{"compound": "Li₂MnF₅", "space_group": "C2/c", "method": "r2SCAN+U and HSE06", "highest polar LO phonon frequency [cm-1]": 699}